compound & case & functional & remark & Arrhenius activation energy for molecular desorption (250 °C) [eV] & common logarithm of k$_{des}$ in s⁻¹ for the molecularly adsorbed species leaving intact at 150 °C & common logarithm of k$_{des}$ in s⁻¹ for the molecularly adsorbed species leaving intact at 250 °C & common logarithm of k$_{des}$ in s⁻¹ for the molecularly adsorbed species leaving intact at 350 °C & common logarithm of k$_{des}$ in s⁻¹ for the molecularly adsorbed species leaving intact at 450 °C \\
\hline
a-SiO$_2$ (4.1 OH/nm²) & TiBr4 adsorbed, cell footprint 1.45 nm² & transition-state theory on optB88-vdW//r²SCAN+rVV10 & not checked against measurements; one patch of a glass that a learned potential made; the reference surface relaxed to a lower form; the slab has a lower form & 0.66 & 9.5 & 11.0 & 12.0 & 12.7 \\